## Al<sub>4</sub>CuTi (P3m1, trigonal)
EAM (force field) results
compression modulus: 78 GPa